Compound	Space group	Case	Functional	Remark	Result
In3GaTeSe3	Cm	-1% uniaxial strain along [001]	PBE+D3(BJ)	-	longest distance from Ga to its first shell of neighbours 2.659 Å; mean transverse strain 0.290 %
TaNiAl₂	I-4m2, tetragonal	-4.5% [001] uniaxial strain	DFT-PBE	-	density of states within about 0.2 eV of the Fermi level 0.761 states/eV per atom; mean Fermi velocity 3.100 10⁵ m/s; energy relative to the unstrained cell 12.30 meV/atom; uniaxial stress, positive in tension -5.463 GPa
BiI₃	-	2D slab	DFT-PBEsol	-	mean electron mass 0.51 electron masses
cubic BaTiO₃	Pm-3m, cubic	+2.4% biaxial strain in (001), no Poisson relaxation	DFT-PBE	doubtful	hole mass (harmonic mean over directions) 1.201 m_e